Calculated properties

1. graphite (C) (#194), +2.4% biaxial (0001) strain at constant perpendicular cell length: rev-vdW-DF2 mean NN distance 1.457 Å, shortest bond length from C to its first coordination sphere 1.457 Å, distance from carbon to the furthest atom in its first coordination sphere 1.457 Å
2. Cr3Si-type V3Co, in the unit cell of V3Ir: DFT-r2SCAN mean NN distance 2.451 Å, average of the 12 shortest interatomic distances from the Co site 2.662 Å
3. Ag1 F2 H1 (#166), in the unit cell of NaHF2: DFT-PBEsol mean NN distance 1.419 Å, average of the 6 shortest interatomic distances from the Ag site 2.320 Å
4. β-LiAg (#221), +2% biaxial (110) strain at constant perpendicular cell length: DFT-PBEsol mean NN distance 2.707 Å, shortest bond length from Li to its first coordination sphere 2.707 Å, distance from lithium to the furthest atom in its first coordination sphere 2.743 Å
5. Mo1 N2 Nb1 (#44), in the unit cell of WMoN2: DFT-PBEsol mean NN distance 2.169 Å, average of the 6 shortest interatomic distances from the Nb site 2.174 Å
6. B2 N1 P1 (#156), applied [11-20]–[1-100] shear of +1.8%: DFT-PBEsol mean NN distance 1.682 Å, shortest bond length from B to its first coordination sphere 1.591 Å, distance from boron to the furthest atom in its first coordination sphere 1.755 Å
7. Ag1 Sn3 (#164), in the unit cell of AgIn3: DFT-PBEsol mean NN distance 3.016 Å, average of the 12 shortest interatomic distances from the Sn site 3.229 Å
8. 3C-SiC, ε = -3% along [001], all other strain components zero: DFT-PBEsol mean NN distance 1.871 Å, shortest bond length from C to its first coordination sphere 1.871 Å, distance from carbon to the furthest atom in its first coordination sphere 1.871 Å